Q: What does HSE06 ΔSCF on r2SCAN+rVV10 geometries give for a surface Y atom (bonded to 5 O and F; 1.2 Å below the surface's top heavy atom; one of 7 alike) of fluorinated bixbyite Y2O3(111), with 3.1 bridging F per nm² (remark: its lab check passed, but had no case like this; less sure for a transition metal in a compound)?
A: The Y 3d5/2 CLS relative to the substrate component is 0.47 eV.